* Cd₂Ga₂S₅ [#164]: BEEF-vdW average volume per atom 22.8 A^3/atom
* CoIn2 [I4/mcm]: PBEsol formation energy per atom -0.01 eV/atom
* TaCr₂SiC₄ [#156], external pressure of 4.5 GPa: HSE06 computed band gap 0.00 eV
* ZrNbAl₃Ga [#160]: r2SCAN formation energy per atom -0.48 eV/atom
* ordered Ga₁.₅Al₀.₅NP [#8]: PBEsol isotropic shear modulus μ (Hill approximation) 63.09 GPa, Hill Young's modulus E_H 160.7 GPa, Poisson's ratio from the Hill-averaged bulk and shear moduli 0.274, H_V (empirical estimate) 9.527 GPa, polycrystalline longitudinal sound velocity 6.733 km s⁻¹, polycrystalline transverse sound velocity 3.758 km s⁻¹
* Ba2In2O5 [Ima2], +2.4% uniaxial strain along [100], other dimensions held: PBEsol E(ε) − E(0) 4.398 meV per atom, uniaxial tensile stress (negative in compression) 3.418 GPa
* CoGe₂Al₆ [#189]: SCAN formation energy per atom -0.17 eV/atom
* NbPt₂ [#227], with the lattice vectors of NbCo₂: PBEsol density of states within about 0.2 eV of the Fermi energy 0.747 states/eV per atom
* Sr2Ag3AuAl6 [P-6m2]: PBEsol formation energy per atom -0.37 eV/atom
* KZrNO5 [C2/c]: r²SCAN+D3(BJ)-ATM average high-frequency dielectric constant 3.733, long-wavelength index of refraction (isotropic average) 1.932
* ZrMoTe₄ [#59]: rVV10 min. optical phonon freq. at Γ (imag. as negative) 16.26 1/cm
* LiBiOSe [#129], (001) biaxial strain, ε = -2.25%: r2SCAN static dielectric constant κ 54.7
* ZrTi₂InC [#123]: PET-OMat-S (machine-learned potential) min. optical phonon freq. at Γ (imag. as negative) 123.2 1/cm
* CrB [Cmcm], +0.75% shear strain between [001] and [010]: HSE06 computed band gap 0.00 eV; vs lab value: unstrained CrB (orthorhombic, Bf type, Cmcm): band gap 0 eV (metallic, no gap)
* indium(II) oxide [#139], external pressure of 8 GPa: PET-OMat-S (machine-learned potential) average volume per atom 17.5 A^3/atom
* Cs₃Au₂I [#71]: PBEsol average volume per atom 49.1 A^3/atom
* LaRh₂Zn₄ [#139]: MACE-MPA-0 (machine-learned potential) (remark: without LO-TO splitting) highest phonon wavenumber at q = 0 (without LO–TO splitting) 232 1/cm
* Ta₂CuPdAl₂ [#12]: SevenNet-0 (machine-learned potential) bulk elastic modulus 161 GPa
* ordered KCuS₀.₅Se₀.₅ [#38]: TASK computed band gap 2.35 eV
* ZrNbFe₂ [#123]: HSE06 computed band gap 0.00 eV
* NbPtAg₄ [#216]: PET-OMat-S (machine-learned potential) min. optical phonon freq. at Γ (imag. as negative) -37.89 1/cm
* dimagnesium silicide [#129]: PBEsol c-axis resistivity scaling figure of merit (ρ_0λ) 33.89 10⁻¹⁶ Ω m²
* KC₂N₂Br [#12]: r2SCAN maximum zone-centre vibrational frequency of the computational cell 2187 1/cm
* ordered MgSe₀.₅Te₀.₅ [#166]: LAK hole effective mass (harmonic mean over directions) 0.366 m_0, ΔE relative to P3m1 157.1 meV per atom